| Crystal | Space group | System | Functional | Result |
|---|---|---|---|---|
| Ga8P4As3Sb | P3m1 | - | r2SCAN | volume 22.1 Å³ per atom |
| Zr2Si3Ge | Amm2 | - | r2SCAN | density of states within about 0.2 eV of the Fermi level 0.229 states/eV per atom |
| LaAu2AlO4 | C2/m | - | GW (G₀W₀@r²SCAN) | calculated band gap 2.33 eV |
| LuAu2 | P6/mmm | +1.2% uniaxial deformation along [0001] | PBEsol | volume 20.1 Å³ per atom |
| HfAlN | P4/nmm | - | PBEsol | bulk modulus 139 GPa |
| BaPb3O4 | P-62c | - | WC | volume 20.4 Å³ per atom |
| Sc2Au2Ag3 | C2/m | lattice fixed to that of Sc2Au2Zn3 | PBEsol | calculated band gap 0.00 eV |
| BaCuBiS3 | P21/m | +1.5% uniaxial deformation along [010] | GW (G₀W₀@r²SCAN) | calculated smallest direct gap 1.404 eV |
| Sc2CrNi9 | P4/mmm | +1.5% uniaxial deformation along [001] | PBEsol | net moment 0.07 μB per atom |
| Sr2CoZnO2S2 | P3m1 | - | LDA | largest spin moment on one atom 2.288 μB |
| TaMo3S7Te | P3m1 | - | HSE06+D3(BJ) | density of states within about 0.4 eV of the Fermi level 0.170 states/eV per atom |
| BaCa2Sn | Cmcm | (001) biaxial strain, ε = +0.8% | r2SCAN | volume 40.2 Å³ per atom |